HfTi3Cu2 (P4mm) by vdW-DF3-opt1 => calculated band gap 0.00 eV
V₃Ru₄Ni(100) (I4/mmm, No. 139), 8.4 Å thick film by DFT-HSE06 => calculated band gap 0.00 eV
ZrPtPdIn(110) (F-43m, No. 216), 4.6 Å thick film by HSE12+SOC => calculated band gap 0.00 eV
MoGaO4 (I41md), (110) surface, 6.9 Å film by HSE03 => calculated band gap 0.92 eV
Ca₂BiF(100) (P2₁/c, No. 14), 8.8 Å thick film by DFT-HSE06 => calculated band gap 1.23 eV
Mg2ZrTi, (110) film, about 8 Å thick, with Li for the outermost Mg by DFT-HSE06 => calculated band gap 0.00 eV
HoOH(110) (F-43m, No. 216), 3.7 Å thick film by DFT-HSE06 => calculated band gap 4.29 eV
BaPbCr₂O₈ (I-4, No. 82) by DD-RSH-CAM => calculated band gap 4.78 eV
SrCuAs, thin (11-20)-oriented layer, slab thickness of about 8 Å, indexed in the ordered cell, As atoms nearest the surface replaced with Sb by DFT-HSE06 => calculated band gap 0.21 eV
SrLa₄Se₅ (I4/mmm, No. 139) by DFT-HSE06 => calculated band gap 0.00 eV
Sr₃AlGaAs₄ (C2, No. 5) by DFT-HSE06 => calculated band gap 1.63 eV
NbS₂ (P-6m2, No. 187), two-dimensional crystal, 3 ML by HSE06+D3(BJ) => calculated band gap 0.00 eV [expt.: bulk NbS2 (phase not stated): band gap 0 eV (a metal, no gap)]
RbSe3 (P-1) by DFT-HSE06 => calculated band gap 1.95 eV
K₄Ag₃AuZr₂S₈ (C2, No. 5) by DFT-PBEsol => calculated band gap 1.56 eV
ScZrN₂(11-20) (R-3m, No. 166), 8.0 Å thick film by DFT-HSE06 => calculated band gap 0.00 eV
Pb₃SnSe₃Te(110) (P4mm, No. 99), 9.4 Å thick film by DFT-PBEsol => calculated band gap 0.17 eV